First-principles data

compound, system, theory, remark, quadrupole coupling C_Q of ¹⁷O [MHz]
amorphous InGaZnO₄ quenched at 270 K/ps, "O atom (bonded to 2 In and 1 Zn; 3.15 Å from the defect) at an O vacancy holding one H (charge -1; as H on metal; the missing O was bonded to 2 In and 1 Zn; nearest metals In at 1.9 Å, In at 2.0 Å, In at 2.6 Å, Ga at 3.2 Å and Ga at 3.3 Å)", HSE06 on r²SCAN geometries, "such values missed their lab check; a learned potential made the glass; metals trap two of the electrons, and in HSE06 such forms are almost never as stable as charge +1; includes a lasting rearrangement of the glass", 4.28